Calculated properties

GGA-PBEsol predicts that Ti8C5 (R-3m) has a magnetic moment of 0.00 μB/atom.
r²SCAN gives tetragonal SrMg9Zn2 (#141) a magnetic moment of 0.00 μB/atom.